First-principles data

crystal; symmetry; functional; PBEsol-calculated K_Reuss at 300 K [GPa]
NiSi2P3; Cm, No. 8; PBEsol, Reuss's bound at 300 K; 111.1